Simulation summary

Formula & Symmetry & Case & Method & Remark & Result & measured \\
\hline
K2Cd2STeSe & Cm & - & PBEsol & - & theoretical electronic band gap 1.29 eV & - \\
YVO$_{3}$ & Pm$\bar{3}$m & - & r2SCAN & doubtful; without LO-TO splitting & ω$_{max}$(Γ) 725 cm^-1 & - \\
MgCdZn5O7 & R3m & at 2.5 GPa & mBEEF & doubtful: the differences between the cells may be largely numerical noise or rounding & volume 12.4 Å3/atom & - \\
RuZr$_{2}$N & Immm & - & r2SCAN & - & ρ 7.574 g/cm^3; ⟨d$_{NN}$⟩ 2.111 Å; unit cell dimension a 3.224 Å; b-axis length 4.045 Å; c-axis length 10.01 Å; average distance from the Ru site to its 2 nearest neighbors 2.022 Å & - \\
BaCa$_{2}$MgSnSiO$_{8}$ & P3 & - & MACE-MPA-0 (machine-learned potential) & - & heat of formation -2.74 eV atom⁻¹ & - \\
SiCl$_{4}$ & I$\bar{4}$3m & at a pressure of 0.5 GPa & SevenNet-l3i5+D3(BJ) (machine-learned potential) & - & volume 30.7 Å3/atom & - \\
C$_{6}$H$_{6}$In$_{2}$F$_{2}$Se$_{4}$ & P$\bar{1}$ & at a pressure of 1 GPa & r²SCAN+D4 & - & theoretical smallest valence-to-conduction band gap at the same k-point 3.116 eV & - \\
NaFeCr$_{2}$O$_{8}$ & C2/m & - & B3PW91 & - & magnetic moment 0.42 μB/atom & - \\
Ga5Al3Te3Se5 & P3m1 & +3.6% shear strain between [11-20] and [1-100] & r²SCAN+D3(BJ) & - & m$_{e}$* 0.52 m_0 & - \\
Ba$_{2}$Ca$_{4}$TiO$_{8}$ & I4/mmm & - & MACE-MPA-0 (machine-learned potential) & - & volume 16.9 Å3/atom & - \\
Sc$_{4}$InSeS$_{2}$ & P2/m & - & PBEsol & - & lowest optical phonon frequency at Γ (imaginary shown as negative) 88.80 cm^-1 & - \\
HfTe & P4/nmm & +2.4% biaxial strain in the (001) plane & HSE06+D3(BJ) & doubtful: it relaxed to a cell whose proportions differ from the given one's by over 8% & theoretical electronic band gap 0.00 eV & - \\
RuMn$_{3}$Ag$_{2}$ & Pm & - & PET-OMat-S (machine-learned potential) & doubtful & shear modulus (VRH average) 32.57 GPa; E$_{Hill}$ 88.35 GPa; isotropic Poisson ratio (VRH) 0.356; longitudinal acoustic velocity (polycrystalline average) 4.115 km s⁻¹; S-wave velocity of the polycrystalline material 1.944 km s⁻¹; Θ$_{D}$ (elastic) 261.4 K & - \\
CS$_{2}$ & Pbcn & - & r²SCAN+D3(BJ) & doubtful & m$_{e}$* 1.38 m_0 & - \\
Zr$_{2}$AuGa$_{3}$ & R$\bar{3}$m & under biaxial strain of +2.4% in the (11$\bar{2}$0) plane & r2SCAN & doubtful & ΔE vs. the undeformed cell 15.39 meV per atom & - \\
AuZnAs & P$\bar{4}$2m & - & r2SCAN & - & volume 19.3 Å3/atom & - \\
Ti$_{2}$AlC MAX phase & - & -1% uniaxial strain parallel to [1$\bar{1}$00] & r2SCAN & - & strain averaged over the two transverse directions 0.170 % & - \\
FePd$_{2}$Ni & P2/m & - & LDA & - & near-Fermi-level density of states (DOS, window half-width ≈ 0.2 eV) 0.983 states/eV per atom; average Fermi velocity 2.997 10⁵ m/s; degree of spin polarisation around E$_{F}$ -69.85 %; largest local spin magnetic moment μ$_{spin}$ 2.924 μB & - \\
cubic Cs2KVI6 & Fm-3m, No. 225 & - & MS2 & - & magnetic moment 0.20 μB/atom & - \\
NpAu$_{2}$Si$_{2}$ & I4/mmm & - & LDA & - & magnetic moment 0.79 μB/atom & - \\
Rb$_{4}$WO$_{5}$ & I4 & - & HSE06 & - & m$_{e}$* 0.58 m_0 & - \\
MnTiF6 & Fm-3m & - & MACE-MPA-0 (machine-learned potential) & - & volume 16.3 Å3/atom & - \\
BaAuRhP$_{2}$ & I$\bar{4}$m2 & - & PBEsol & - & lowest optical phonon frequency at Γ (imaginary shown as negative) 54.31 cm^-1 & - \\
ScAlSi2 & P-3m1 & - & PBEsol+U & - & theoretical electronic band gap 0.00 eV & - \\
C40 NbSi$_{2}$ & - & - & r2SCAN & - & S-wave velocity of the polycrystalline material 5.178 km s⁻¹; Θ$_{D}$ (elastic) 695.3 K & Debye temperature = 608 K (calorimetric, low-temperature specific heat) \\
In$_{3}$Al$_{2}$B$_{2}$N$_{7}$ & I4mm & at a pressure of 3 GPa & PBEsol & - & near-Fermi-level density of states (DOS, window half-width ≈ 0.4 eV) 0.115 states/eV per atom & - \\
TiSiO$_{4}$ & Pmmm & under biaxial strain of -2% in the (001) plane & PBEsol & doubtful & mean clamped-ion dielectric constant 5.760; n$_{avg}$ (long-wavelength limit, mean over directions) 2.400 & - \\
3R-ScCuO$_{2}$ & - & under biaxial strain of +4.5% in the (11$\bar{2}$0) plane & rigid-ion Morse (force field) & - & ΔE vs. the undeformed cell 55.31 meV per atom; mean in-plane stress σ$_{∥}$ (positive = tensile) 13.82 GPa & - \\
Ga$_{2}$AlB$_{2}$As$_{5}$ & Cm & under biaxial strain of -1% in the (010) plane & MACE-MPA-0 (machine-learned potential) & - & ΔE vs. the undeformed cell 1.859 meV per atom; mean in-plane stress σ$_{∥}$ (positive = tensile) -1.554 GPa & - \\
Sn$_{4}$PbTe$_{5}$ & I4/m & - & r2SCAN & - & theoretical electronic band gap 0.15 eV & - \\
Sr2Co3O3S2 & Pbam & - & GAM & not the ground state & near-Fermi-level density of states (DOS, window half-width ≈ 0.4 eV) 0.693 states/eV per atom; degree of spin polarisation around E$_{F}$ -73.58 %; largest local spin magnetic moment μ$_{spin}$ 2.270 μB & - \\
PtPbH6 & R-3m & - & B1WC & - & theoretical smallest valence-to-conduction band gap at the same k-point 3.841 eV & - \\